Simulation summary

Q: What does r2SCAN+rVV10 give for the francium silver chloride Fr5AgCl4 in I4/mmm, tetragonal?
A: The cell volume per atom is 45.5 Å3/atom.

Task: estimate the r2SCAN+U result for K3Sr2UO6 in C2/m.
Answer: cell volume per atom 17.6 Å3/atom

Task: estimate the DFT (r2SCAN) result for HfZr5In2 in Pbam.
Answer: cell volume per atom 22.1 Å3/atom

Q: What does r2SCAN+rVV10 give for C8H24InPSi2 in P-1?
A: The cell volume per atom is 9.8 Å3/atom.

Task: estimate the r2SCAN+U result for the magnesium cobalt chromium oxide Mg14CoCrO16 in Pmmm, orthorhombic.
Answer: cell volume per atom 9.3 Å3/atom

Q: What does DFT (r2SCAN) give for ScZrCuZn in F-43m?
A: The cell volume per atom is 17.8 Å3/atom.

Task: estimate the r2SCAN+U result for the strontium manganese ruthenium oxide Sr6Mn2RuO12 in C2/m, monoclinic.
Answer: cell volume per atom 13.4 Å3/atom

Task: estimate the r2SCAN+U result for the yttrium cobalt oxide Y3CoO6 in Cmc21, orthorhombic.
Answer: cell volume per atom 13.3 Å3/atom